Calculated properties

| Crystal | Space group | System | Functional | ⁷Li isotropic hyperfine coupling constant [MHz] | Axial component b of the ⁷Li hyperfine tensor (A∥ = A_iso + 2b) [MHz] | e²qQ/h for ⁷Li [MHz] | Spin density integrated over the atom's Voronoi cell [electrons] |
|---|---|---|---|---|---|---|---|
| wurtzite AlN | P63mc | lithium–scandium complex (Li_Al–Sc_Al), charge 0, spin 1, about Cs symmetry, nucleus: Li with 4 N at 1.91 to 2.16 Å, part of the defect, 2.15 Å from the atom with the most spin | r²SCAN on HSE06 geometries | -7.91 | -1.39 | 0.32 | 0.060 |